Calculated properties

r²SCAN run on non-crystalline In–Ga–Zn oxide with [In]:[Ga]:[Zn] = 5:1:3, defectless (remark: such values missed their lab check, which had only other elements; a learned potential made the glass) finished: average magnitude of the ¹¹⁵In quadrupole coupling constant C_Q (mean of 4 melt-quenched structures) = 195 MHz, average absolute indium-115 quadrupole coupling constant C_Q (smallest of 4 quenched samples) = 178 MHz, average magnitude of the ¹¹⁵In quadrupole coupling constant C_Q, highest of 4 melt-quenched structures = 207 MHz, scatter (1σ) of the mean size of the quadrupole coupling C_Q of ¹¹⁵In (over 4 quenched samples) = 12 MHz
LAK on r2SCAN geometries run on non-crystalline In–Ga–Zn oxide with [In]:[Ga]:[Zn] = 4:2:3, defectless (remark: such values missed their lab check, which had only other elements; a learned potential made the glass) finished: average magnitude of the ¹¹⁵In quadrupole coupling constant C_Q (mean of 6 melt-quenched structures) = 196 MHz, average absolute indium-115 quadrupole coupling constant C_Q (smallest of 6 quenched samples) = 180 MHz, average magnitude of the ¹¹⁵In quadrupole coupling constant C_Q, highest of 6 melt-quenched structures = 207 MHz, scatter (1σ) of the mean size of the quadrupole coupling C_Q of ¹¹⁵In (over 6 quenched samples) = 9 MHz
r2SCAN with semicore states run on amorphous InGaZnO4 (cooled at 3 K/ps), 24 In atoms, defect-free, quenched sample 1 (remark: such values missed their lab check, which had only other elements; a learned potential made the glass) finished: all-site mean magnitude of C_Q (e²qQ/h) for ¹¹⁵In = 224 MHz, average absolute nuclear quadrupole coupling constant (C_Q) of ¹¹⁵In for the 11 sites with 5-fold oxygen coordination = 259 MHz, average absolute nuclear quadrupole coupling constant (C_Q) of ¹¹⁵In for the 12 sites with 6-fold oxygen coordination = 194 MHz
HSE06 on r2SCAN geometries run on amorphous In-Zn oxide (In:Zn = 5:1), 60 In atoms, defect-free, quenched sample 2 (remark: such values missed their lab check, which had only other elements; a learned potential made the glass) finished: all-site mean magnitude of C_Q (e²qQ/h) for ¹¹⁵In = 210 MHz, average absolute nuclear quadrupole coupling constant (C_Q) of ¹¹⁵In for the 31 sites with 5-fold oxygen coordination = 220 MHz, average absolute nuclear quadrupole coupling constant (C_Q) of ¹¹⁵In for the 28 sites with 6-fold oxygen coordination = 202 MHz